DFT results

With r²SCAN, we obtain for BaCaGe (P4/nmm) (remark: may be too low, without LO-TO splitting) a maximum phonon frequency of 234 cm⁻¹. With r²SCAN, we obtain for ScTe (P6_3/mmc) (at 600 kelvin) a third-order force as a percentage of the second-order force for classical thermal displacements of 29, a percentage share of four-phonon interactions in the scattering of heat-conducting phonons of 13 and a percent of lattice heat conduction due to interband phonon tunneling of 13. With r2SCAN+SOC, we obtain for holes in ordered Hf0.5Zr0.5O2 (Cmmm) a peak thermoelectric power factor per relaxation time at 300 K of 5.8 ×10¹⁰ W/(m K² s), a peak thermoelectric power factor per relaxation time at 600 K of 16 ×10¹⁰ W/(m K² s) and a peak thermoelectric power factor per relaxation time at 900 K of 32 ×10¹⁰ W/(m K² s). Calculations on TmAl3(BO3)4 (R32) with r²SCAN yield a cv at 298 K of 0.596 J g⁻¹ K⁻¹. Calculations on MnFe5Al6 (Cmmm) with GGA-PBEsol yield an electron-phonon mass enhancement parameter λ of minority-spin carriers of 0.47 and a spin-resolved λtr for the minority channel of 0.43. Calculations on holes in Mg2CdZn2Te5 (I-4m2) with HSE06+SOC yield a peak thermoelectric power factor per relaxation time at 300 K of 5.1 ×10¹⁰ W/(m K² s), a peak thermoelectric power factor per relaxation time at 600 K of 13 ×10¹⁰ W/(m K² s) and a peak thermoelectric power factor per relaxation time at 900 K of 22 ×10¹⁰ W/(m K² s). With r²SCAN, we obtain for Sr5Ga6O14 (P2_1/c) an electron Fröhlich coupling constant of 2.24, an electron polaron stabilization energy of 116 meV, an electron polaron mass of 0.57 m_e, a Frohlich coupling strength for holes of 13.8 and an average LO phonon energy of 50 meV. Calculations on Ba2La2CoTe2O12 (R-3) with r2SCAN+U yield an rms vibrational amplitude of barium in the c direction at 298 K of 0.095 Å, a √⟨u_⊥c²⟩ of Ba at 298 K of 0.085 Å, an rms vibrational amplitude of lanthanum in the c direction at 298 K of 0.072 Å, a √⟨u_⊥c²⟩ of La at 298 K of 0.073 Å, an rms vibrational amplitude of cobalt in the c direction at 298 K of 0.077 Å and a √⟨u_⊥c²⟩ of Co at 298 K of 0.068 Å. Calculations on AgScP2Se6 (P-31c) with r2SCAN+rVV10 yield an rms vibrational amplitude of selenium in the c direction at 298 K of 0.133 Å and a √⟨u_⊥c²⟩ of Se at 298 K of 0.116 Å. With r2SCAN+SOC, we obtain for holes in ZnAlON (Pca2_1) a Seebeck coefficient (1e+18 cm⁻³ doping, 900 K) of 772 uV/K, a Seebeck coefficient (1e+19 cm⁻³ doping, 900 K) of 574 uV/K, a Seebeck coefficient (1e+20 cm⁻³ doping, 900 K) of 378 uV/K and a Seebeck coefficient (1e+21 cm⁻³ doping, 900 K) of 194 uV/K. Calculations on alpha-NaFeO2 (at 600 kelvin) with r2SCAN+U yield a κ_lat (a axis) of 6.2 W m⁻¹ K⁻¹, a lattice thermal conductivity along the b axis of 6.2 W m⁻¹ K⁻¹ and a c-axis lattice thermal conductivity of 3.5 W m⁻¹ K⁻¹. Calculations on YCuS2 (P3m1) (at 300 kelvin) with r²SCAN yield an intragrain lattice thermal conductivity along a for a grain size of 100 nm of 2.3 W m⁻¹ K⁻¹, a lattice thermal conductivity κL of an individual 100 nm crystallite along the b axis of 2.3 W m⁻¹ K⁻¹ and a κL along c in a single 100 nm grain of 1.5 W m⁻¹ K⁻¹. Calculations on HfSeS (P3m1) with r2SCAN and r2SCAN+rVV10 yield a static dielectric constant κ of 27.8. When HfSeS (CdI2 type, P-3m1) is measured, the static permittivity is 37 (in the basal plane, 298 K, infrared reflectance). Calculations on Cu2HgSiS4 (I-42m) with HSE06+SOC yield a S (undoped, 900 K) of -532 uV/K. With HSE06+SOC, we obtain for negative charge carriers (e⁻) in Zr3O3N2 (Cm) a peak thermoelectric power factor per relaxation time at 300 K of 8.8 ×10¹⁰ W/(m K² s), a peak thermoelectric power factor per relaxation time at 600 K of 26 ×10¹⁰ W/(m K² s) and a peak thermoelectric power factor per relaxation time at 900 K of 43 ×10¹⁰ W/(m K² s). With r²SCAN, we obtain for MgBeSn2P4 (I-4) a powder d_eff of 39.3 pm/V, a largest second-harmonic generation d coefficient for all-parallel polarisations of 53.6 pm/V and a Miller's ratio of 0.071 pm/V.